Calculated properties

[HSEsol] KRbSe2O8F2 in P1, -3% biaxial strain in the (010) plane, other dimensions held: theoretical electronic band gap = 5.15 eV
[PBEsol] Pb2CdSnS4 in R-3m: theoretical electronic band gap = 0.24 eV
[QSGW] BiSbSi2O7 in C2: theoretical electronic band gap = 4.62 eV
[HLE17] Na2ZnSnTe4 in I-4: theoretical electronic band gap = 1.57 eV
[PBEsol] SnCd5Se3TeS2 in Cm, shear strain of +3% between the [010] and [100] directions: theoretical electronic band gap = 0.00 eV
[HSE06] DyCu2Pb in Fm-3m: theoretical electronic band gap = 0.00 eV
[DD-r2SCANH] Cs2ScAlC4O12 in P-1: theoretical electronic band gap = 8.47 eV
[rVV10] C5H13Cl3N2Cd in P2_1: theoretical electronic band gap = 4.06 eV